First-principles data

Calculations on GaOF (Pmmn) with r²SCAN+rVV10 yield a shear modulus of 56 GPa and a Young's modulus of 136 GPa.